Simulation summary

compound; space group; case; functional; result
Hf4InGaN2; P-6m2; (11-20) surface, 6.4 Å film; optB88-vdW; density of states within about 0.2 eV of the Fermi level 0.493 states/eV per atom
Zr6CuAs2; P-62m; (10-10) surface, 19.2 Å film; optPBE-vdW; density of states within about 0.2 eV of the Fermi level 1.023 states/eV per atom
Hf5RuRh4(1 1 0) slab; P4/mmm; 9.3 Å thick layer; GAM; density of states within about 0.2 eV of the Fermi level 0.658 states/eV per atom
CoCuAl(1 0 0) slab; P21/m; 7.7 Å thick layer; DFT (LDA); "density of states within about 0.2 eV of the Fermi level 1.012 states/eV per atom; spin polarisation near the Fermi level -56.59 %; largest spin moment on one atom 1.224 μB"
CuHfP2; P4/nmm; (101) surface, 9.9 Å film; r2SCAN+SOC; density of states within about 0.2 eV of the Fermi level 0.402 states/eV per atom
ZrPd4Al3(10-10) slab; R-3m; 3.8 Å thick layer; DFT-PBEsol; density of states within about 0.2 eV of the Fermi level 0.676 states/eV per atom
Y5SbBi4(1 1 0) slab; I4/m; 13.9 Å thick layer; OFR2; density of states within about 0.2 eV of the Fermi level 0.099 states/eV per atom
LuNiAl2; Cmcm; (110) surface, 11.1 Å film; DFT-r2SCAN; density of states within about 0.2 eV of the Fermi level 0.537 states/eV per atom
Co3Ni(11-20) slab; R-3m; 4.9 Å thick layer; r2SCAN+rVV10; "density of states within about 0.2 eV of the Fermi level 0.861 states/eV per atom; spin polarisation near the Fermi level -63.01 %; largest spin moment on one atom 2.067 μB"
HfIn2; Cmmm; -; DFT (LDA); density of states within about 0.2 eV of the Fermi level 0.373 states/eV per atom
Ba2Mg2ScBi4; C2/m; -; r2SCAN+SOC; density of states within about 0.2 eV of the Fermi level 0.230 states/eV per atom
V3Fe2; P4/mmm; (110) surface, 6.1 Å film; DFT-PBEsol; "density of states within about 0.2 eV of the Fermi level 1.057 states/eV per atom; spin polarisation near the Fermi level 1.42 %; largest spin moment on one atom 0.453 μB"
Fe5AlSi4(1 0 1) slab; P4/mmm; 5.4 Å thick layer; DFT-PBEsol; "density of states within about 0.2 eV of the Fermi level 0.736 states/eV per atom; spin polarisation near the Fermi level -29.40 %; largest spin moment on one atom 2.218 μB"
Au5Cu; P-62m; (10-10) surface, 17.0 Å film; DFT-PBEsol; density of states within about 0.2 eV of the Fermi level 0.306 states/eV per atom
Y3C(11-20) slab; R-3m; 8.9 Å thick layer; r2SCAN+SOC; density of states within about 0.2 eV of the Fermi level 0.996 states/eV per atom
NbIr; -; (101) film, about 9 Å thick, with V for the outermost Nb; DFT-HSE06; "density of states within about 0.2 eV of the Fermi level 0.495 states/eV per atom; spin polarisation near the Fermi level -3.96 %; largest spin moment on one atom 2.107 μB"